Calculated properties

MnVP<sub>2</sub>O<sub>8</sub> [P1] by r2SCAN+U -> largest spin moment within a sphere 4.33 μB
PtHf<sub>3</sub>C [Cmcm] by r²SCAN -> interband ε2 (0.5 eV) 50, interband ε2 (0.75 eV) 49, interband ε2 (1 eV) 34, interband ε2 (1.25 eV) 30, interband ε2 (1.5 eV) 26, interband ε2 (2 eV) 18
Mg<sub>2</sub>AgGeTe<sub>4</sub> [I-42m] by r2SCAN+rVV10 -> band centre from the Fermi level (filled shells, Te 5s) -11.67 eV, electrons per atom (filled shells, Te 5p) 4.8, band centre from the Fermi level (filled shells, Te 5p) -3.03 eV
ZnMoZr<sub>6</sub> [I4/mmm] by r²SCAN -> volume 21 Å³/atom
AgCuPtMg<sub>3</sub>Y<sub>3</sub> [P-6] by r²SCAN -> reflectance (450 nm) 54 %, reflectance (550 nm) 59 %, reflectance (633 nm) 64 %, reflectance (650 nm) 63 %
InZn<sub>2</sub>Ca [Fm-3m] by r²SCAN -> electrons per atom (filled shells, Zn 3d) 10, band centre from the Fermi level (filled shells, Zn 3d) -7.81 eV, electrons per atom (filled shells, In 5s) 1.6, band centre from the Fermi level (filled shells, In 5s) -6.12 eV, electrons per atom (filled shells, In 5p) 3.6, band centre from the Fermi level (filled shells, In 5p) -2.85 eV
C<sub>14</sub>H<sub>18</sub>ClN<sub>3</sub>O<sub>4</sub> [P-1] by r2SCAN+rVV10 -> electron mass (along a) 11 m_e
Al<sub>7</sub>Ag [P-1] by r²SCAN -> interband ε2 (3 eV) 9.8, interband ε2 (5 eV) 2.0
Li2MnIrO6 [C2] by r2SCAN+U -> energy above hull 82 meV/atom, density 5.66 g/cm³, formation energy with spin-orbit coupling -1.570 eV/atom
AuCaSrP [F-43m] by r²SCAN -> calculated least direct gap with spin-orbit coupling 0.63 eV
Rb<sub>4</sub>Sb<sub>2</sub>S<sub>5</sub> [Cm] by r2SCAN+rVV10 -> electrons per atom (filled shells, Rb 4p) 6.0, band centre from the valence band top (filled shells, Rb 4p) -10.47 eV, electrons per atom (filled shells, Sb 5s) 1.7, band centre from the valence band top (filled shells, Sb 5s) -8.49 eV, electrons per atom (filled shells, Sb 5p) 2.6, electrons per atom (filled shells, S 3p) 4.9
InY<sub>2</sub>S [R-3m] by r2SCAN+rVV10 -> mean Bader basin volume (Y) 17.0 Å³, mean Bader basin volume (In) 38.7 Å³, mean Bader basin volume (S) 26.4 Å³
CeMo2Si2C [P4/mmm] by r²SCAN -> colour CIELAB (L*) 77, colour CIELAB (a*) 1, colour CIELAB (b*) 2, colour CIELAB (C*) 2
CaSrSb [I4/mmm] by r2SCAN+rVV10 -> energy above hull 0.0 meV/atom, cohesive energy 3.44 eV/atom, density 4.05 g/cm³, formation energy with spin-orbit coupling -1.123 eV/atom
Ba<sub>3</sub>K<sub>2</sub>Br<sub>8</sub> [Cmmm] by r2SCAN+rVV10 -> electron mass (along a) 2.2 m_e, electron mass (along c) 3.2 m_e, electron mass (along b) 20 m_e
GdLiCs<sub>2</sub>I<sub>6</sub> [Fm-3m] by r2SCAN+rVV10 -> effective density of valence states at 300 K 2.4e+20 per cm³, distance to the next valence band of its spin 0.00 eV, distance to the valence top of the other spin 0.01 eV